| compound | case | method | remark | activation energy of non-dissociative desorption at 250 °C (Arrhenius) [eV] | log10 k_des (k_des in s⁻¹) for desorption of the intact molecule at 150 °C | log10 k_des (k_des in s⁻¹) for desorption of the intact molecule at 250 °C | log10 k_des (k_des in s⁻¹) for desorption of the intact molecule at 350 °C | log10 k_des (k_des in s⁻¹) for desorption of the intact molecule at 450 °C |
|---|---|---|---|---|---|---|---|---|
| amorphous SiO2 with 4.1 OH per nm² | H2O adsorbed on a full inhibitor layer of benzotriazole (bound by benzotriazole + OH* → C6H4N3* + H2O; 2.1 per nm²), 1.45 nm² cell | transition-state theory on ωB97M-V//r²SCAN+rVV10 | r2SCAN+rVV10 missed its lab check on layers' densities and losses; one patch of a glass that a learned potential made; the slab has a lower form | 0.57 | 9.8 | 11.1 | 12.0 | 12.6 |